According to r2SCAN+rVV10, TbBr3 (P63/mmc) has a formation energy of -2.0 eV/atom.
According to r2SCAN, Sc2HfN3 (I4/mmm, No. 139) has a formation energy of -2.2 eV/atom.
According to r2SCAN, Ta2Ru3Pd3 (Pmmm, No. 47) has a formation energy of -0.3 eV/atom.
At the r2SCAN level, Pd4Au3 (R-3m, No. 166) shows a formation energy of 0.0 eV/atom.